{"compound": "α-cristobalite SiO2(101) with 4.9 single silanols per nm²", "system": "reaction B-O-H* + ZrCl4 → B-O-ZrCl3* + HCl (next cycle's ligand exchange; following O-H* + BCl3 → O-BCl2* + HCl and then O-BCl2* + H2O → O-BCl(OH)* + HCl and then O-BCl(OH)* + H2O → O-B(OH)2* + HCl; the grafted B is bonded to one O of the surface), 1.63 nm² cell", "method": "r2SCAN+rVV10", "remark": "not checked against measurements", "adsorption energy E_ads of the reactant (negative = exothermic) [eV]": -1.14, "ΔE_rxn (separated reactants → separated products) [eV]": -0.05, "E(separated products) − E(separated reactants) at the best site found [eV]": -0.34, "ΔE_rxn from separated reactants to products still adsorbed on the surface [eV]": -0.66, "desorption energy of the gaseous byproduct [eV]": 0.61}